Ga2AlN2As in P3m1 by LDA (VWN) → computed band gap 0.0 eV
Pb2SnZnSe4 in P4/mmm, on the lattice of Pb2SnZnS4 by r²SCAN → computed band gap 0.0 eV
Mn6FeGaC2 in Fm-3m by HSE06 → computed band gap 0.0 eV
Co5Al6 in Immm, -0.8% uniaxial strain along [100] by HSE06 → computed band gap 0.0 eV
HfMo3Se2Te6 in P3m1, +1.2% uniaxial strain along [0001] by HSE06 → computed band gap 0.0 eV
CaSn2Se3 in Immm by M06-HF → computed band gap 4.6 eV
C5H10N2O5 in C2/c by DD-r2SCANH → computed band gap 9.0 eV
Ir2Ni in Fmmm by HSE06 → computed band gap 0.0 eV
Ca2FePbO6 in I4/m, on the lattice of Sr2FePbO6 by PBEsol → computed band gap 0.0 eV
ScPbIO6 in P312 by HSE06 → computed band gap 3.6 eV
h-W2N3, +3.6% uniaxial strain along [0001] by HSE06+D3(BJ) → computed band gap 0.0 eV
Y2CuZn4Ga3 in P-4m2, +2% biaxial strain in the (100) plane by HSE06 → computed band gap 0.0 eV
NiPtSn8 in C222 by PBEsol+DMFT → computed band gap 0.0 eV
CH4N2Se in P21212, at 3 GPa by HSE06+D3 → computed band gap 3.3 eV
Ti3Pd4 in I4/mmm by HSE06 → computed band gap 0.0 eV
YbRuSe3 in Pnma by HSE06 → computed band gap 0.0 eV